Simulation summary

Compound & System & Functional & Remark & Result \\
\hline
a-HfO$_{2}$ surface covered with fluorine at 6.7 atoms/nm² & reaction Ru(tmm)(CO)3 → Ru(tmm)(CO)2* + CO (Ru(tmm)(CO)3 = tricarbonyl(trimethylenemethane)ruthenium) at a full inhibitor layer of aniline (bound by aniline → aniline*; 3.3 per nm²), supercell area 1.19 nm², p$_{gas}$ = 10 Pa & transition-state theory on optB88-vdW//r²SCAN+rVV10 & not checked against measurements; from a constrained structure, not a true saddle; one patch of a glass that a learned potential made; the slab has a lower form; with estimated vibrations & Arrhenius activation energy for reaction from the adsorbed state (250 °C) 2.48 eV; log10 of the forward rate constant from the adsorbed state (s⁻¹) at 250 °C -11.2; base-10 logarithm of the reverse rate coefficient in s⁻¹ at 250 °C 7.2; log10 of the fraction of impinging molecules that react at 250 °C -22.4 \\
Ru(0001) (clean surface) & reaction [C6H6N]* + Si(OH)(OtBu)3 → OH* + [C6H6N]Si(OtBu)3* (Si(OH)(OtBu)3 = tris(tert-butoxy)(hydroxy)silane) at a full inhibitor layer of aniline (bound by aniline → C6H6N* + ½ H2; 1.9 per nm²), surface cell area 1.57 nm² & rev-vdW-DF2//r²SCAN+rVV10 & not checked against measurements & ΔE$_{rxn}$ (separated reactants → adsorbed products) -0.53 eV \\
amorphous TiO2 with 4.1 OH per nm², carrying the product of O-H* + Ru(EtCp)(NC4H4) → O-Ru(EtCp)* + pyrrole & H2 adsorbed, 1.46 nm² cell & optB88-vdW//r²SCAN+rVV10 & not checked against measurements; one patch of a glass that a learned potential made & adsorption energy of the intact molecule, negative when bound -0.19 eV \\
Cu(111) (clean surface) & reaction TiBr4 → TiBr3* + Br* at a full inhibitor layer of butanethiol (bound by BuSH → C4H9S* + ½ H2; 6.1 per nm²), surface cell area 1.48 nm² & r²SCAN+rVV10 & an inhibitor lifts off the surface, over an unknown barrier; includes a rearrangement of the surface; the inhibitors move aside, over an unknown barrier & reacting Ti···Br separation at the transition state 3.12 angstrom; reacting Br···Cu separation at the transition state 2.88 angstrom \\
W(110) (clean surface) & reaction [C6H5N]H* + Ru(EtCp)2 → [C6H5N]Ru(EtCp)* + EtCpH (Ru(EtCp)2 = bis(ethylcyclopentadienyl)ruthenium) at a full inhibitor layer of aniline (bound by aniline → C6H6N* + ½ H2; 2.7 per nm²), surface cell area 1.48 nm² & r²SCAN+rVV10 & - & reacting H···C separation at the transition state 1.19 angstrom; reacting Ru···N separation at the transition state 2.01 angstrom; reacting N···H separation at the transition state 1.63 angstrom; minimum reacting Ru-C separation at the transition state among 5 2.16 angstrom; largest of 5 reacting Ru–C interatomic distances at the saddle point 3.18 angstrom \\
Ir(111) (clean surface) & reaction MoF6 → MoF5* + F*, surface cell area 1.02 nm² & r²SCAN+rVV10 & the saddle may be that of another motion & Bader charge on the reacting Mo atom in the transition state 2.50 e; Bader charge on the reacting F atom in the transition state -0.59 e \\
bare Ru(0001) versus 4H-SiC(0001), with one H on each top Si atom & initial uptake of tricarbonyl(2,3-dimethylbutadiene)ruthenium with no inhibitor, precursor at 10 Pa & transition-state theory on optB88-vdW//r²SCAN+rVV10 (no better than guessing on published processes) & r2SCAN+rVV10 missed its lab check on sticking probabilities; first steps on ideal surfaces, not a film's selectivity; this approach missed its lab check on selectivity; uptake on Ru(0001) may be too high & log10 of the uptake rate on Ru(0001) over that on H-terminated SiC at 150 °C 17.1; log10 of the uptake rate on Ru(0001) over that on H-terminated SiC at 250 °C 14.6; log10 of the uptake rate on Ru(0001) over that on H-terminated SiC at 350 °C 12.9 \\
Si(100)-2×1 fully covered by H–Si–Si–NH$_{2}$ dimers with the same orientation along the row & reaction Si-H* + Ru(dmbd)(CO)3 → Si-Ru(CO)3(dmbd·H)* (Ru(dmbd)(CO)3 = tricarbonyl(2,3-dimethylbutadiene)ruthenium), supercell area 1.18 nm², p$_{gas}$ = 10 Pa & transition-state theory on optB88-vdW//r²SCAN+rVV10 & r2SCAN+rVV10 missed its lab check on sticking probabilities; the saddle may be that of another motion; with estimated vibrations & log10 of the forward rate constant from the adsorbed state (s⁻¹) at 250 °C -2.3 \\
hydroxylated monoclinic ZrO2(-111), with 4.5 bridging OH per nm², carrying the product of Ru(chd)(CO)3 → Ru(chd)(CO)2* + CO & H2 adsorbed, surface cell area 1.33 nm² & ωB97M-V//r²SCAN+rVV10 & not checked against measurements & adsorption energy of the intact molecule, negative when bound -0.14 eV \\
Co(0001) (clean surface) & reaction MoCl5 → MoCl4* + Cl* at a full inhibitor layer of butanal (bound by butanal → C4H7O* + ½ H2; 6.1 per nm²), less one molecule per cell,, surface cell area 1.47 nm² & rev-vdW-DF2//r²SCAN+rVV10 & not checked against measurements; its electronic state is in doubt; the inhibitors move aside, over an unknown barrier; the reference layer relaxed to a lower form & ΔE$_{rxn}$ (separated reactants → adsorbed products) -1.10 eV \\
β-Si3N4(0001) with 6.0 Cl and 6.0 NH per nm² & tetrakis(dimethylamido)hafnium adsorbed, 1.50 nm² cell & HSE06-D3(BJ)//r²SCAN+rVV10 & not checked against measurements & adsorption energy of the intact molecule, negative when bound -0.69 eV \\
amorphous SiO$_{2}$ film surface with an areal OH density of 4.1/nm² & reaction O-H* + CoCp(CO)2 → O-Co(CO)2* + CpH (CoCp(CO)2 = dicarbonyl(cyclopentadienyl)cobalt) at a full inhibitor layer of bis(dimethylamino)dimethylsilane (bound by SiMe2(NMe2)2 + H* → SiC4H12N* + C2H7N; 2.1 per nm²), surface cell area 1.45 nm² & r²SCAN+rVV10 & one patch of a glass that a learned potential made; the slab has a lower form & reacting H···C separation at the transition state 1.26 angstrom; reacting Co···O separation at the transition state 2.50 angstrom; reacting O···H separation at the transition state 1.37 angstrom; minimum reacting Co-C separation at the transition state among 5 2.05 angstrom; largest of 5 reacting Co–C interatomic distances at the saddle point 2.34 angstrom \\